DFT results

formula	space group	system	theory	remark	isotropic ¹⁷O hyperfine coupling a [MHz]	axial ¹⁷O hyperfine coupling b (A∥ = a + 2b) [MHz]	quadrupole coupling eQVzz/h of ¹⁷O [MHz]	field-gradient asymmetry η	net spin on the atom (in its Voronoi cell) [electrons]	net s spin on the atom (in its PAW sphere) [electrons]
monoclinic HfO2	#14	Mg_{Hf}-Sn_{Hf}, charge -1, spin 1/2, about C1 symmetry, nucleus: O with 2 Hf at 1.97 to 2.06 Å and 1 Mg at 2.01 Å, 2.77 Å from the atom with the most spin	hybrid DFT (HSE06)	this charge is never the stable one	-4.15	-3.40	0.79	0.53	0.018	0.001
monoclinic ZrO2	P21/c	Al on Zr's site next to N on O's site, charge +3, spin 1/2, on the O site with 3 Zr at a mean 2.09 Å, about C1 symmetry, nucleus: O with 1 N at 1.35 Å and 2 Zr at 2.19 to 2.31 Å, 1.35 Å from the atom with the most spin	hybrid DFT (HSE06)	-	-11.1	-20.8	-12.8	0.55	0.109	0.002